compound; space group; case; method; remark; result
HoNiGe2; No. 63; -; PBEsol; -; volume 17 Å3/atom
GdLa2O3; -; thin film exposing the (10-10) face, with a thickness of about 9 Å, orientation given in the ordered crystal's own axes; HSEsol; doubtful: this k-mesh is coarse for a metal; electron work function 3.0 eV
PdNi3GeSi3; No. 6; -; GAM; -; density of states N(E) averaged over approximately EF ± 0.4 eV 0.315 states/eV per atom
BeCdSe2; No. 33; (100) face, 13.5-Å-thick slab; HSE06; -; "mean nearest-neighbour distance 2.301 angstrom; extent of the slab's atomic coordinates along the surface normal 11.88 angstrom; minimum atomic pair distance r_min 2.102 angstrom"
PtAg4Cu3; Pmmm; -; SevenNet-0 (machine-learned potential); -; E_form 0.1 eV per atom
ScBi3Se6; No. 11; (010) face, 8.0-Å-thick slab; SOGGA; doubtful: it includes the strain energy of another functional's geometry; specific surface energy 0.4 J m-2
Mn2AgAl3; No. 123; neutral Ag antisite on the Al site (Ag_Al) (next to 4 Ag, 4 Al and 4 Mn), 24-atom supercell, referenced to the pure elements; SevenNet-l3i5 (machine-learned potential); -; defect formation enthalpy ΔHf 0.9 eV
Y6C2N; No. 12; -; PBEsol; -; "density of states N(E) averaged over approximately EF ± 0.2 eV 0.906 states/eV per atom; G_Hill 31.68 GPa; VRH Young's modulus 82.65 GPa; Voigt-Reuss-Hill Poisson ratio ν_VRH 0.304; polycrystalline longitudinal elastic wave velocity vl 4.797 km/s; transverse acoustic velocity vT in polycrystalline form 2.544 km/s"
LaScGa6; No. 123; neutral N in an interstitial position (N_i), 32-atom supercell, referenced to the pure elements; LDA; doubtful: it includes the strain energy of another functional's geometry; defect formation enthalpy ΔHf -0.4 eV
scheelite-type ZrGeO4; -; vanadium on the Zr site, 1 of 8 replaced; PBE0; -; "calculated largest gap near EF 3.969 eV; calculated HOMO-LUMO energy gap ΔEHL 3.969 eV; total spin magnetic moment of the cell 1 Bohr magnetons; max. atomic spin moment ms 0.964 Bohr magnetons"
Y3Sb2Se; No. 164; I on the Se site (I_Se), 1 of 4 replaced; r2SCAN; -; "a 4.333 angstrom; c lattice constant 10.50 angstrom; avg. dopant–NN distance (6 neighbors) 3.174 angstrom; relative change in mean atomic volume 1.915 %"
LiAgC2; P-6m2; (11-20) surface, 5.6 Å film; optB88-vdW; -; valence band maximum below the vacuum level 6.1 eV